Calculated properties

According to PBE, orthorhombic CrScB4 (space group No. 47) has a density of 4.454 g/cm^3, a mean nearest-neighbor separation of 1.937 Å, a unit-cell edge length a of 3.033 Å, a unit-cell parameter b of 3.290 Å, a lattice parameter c of 5.238 Å and an average distance from the Cr site to its 12 nearest neighbors of 2.380 Å.

According to PBEsol, spinel Cr2CuSe4 (+0.8% uniaxial deformation along [001]) has a density of 5.995 g/cm^3, a mean nearest-neighbor separation of 2.385 Å, a minimum first-shell coordination distance d_min of Cu of 2.346 Å, a maximum first-shell bond length around copper of 2.346 Å and a mean ε_trans of -0.276 %. In experiments on unstrained Cr2CuSe4 (spinel, Fd-3m), the density is 5.818 g/cm³ (ceramic, X-ray density).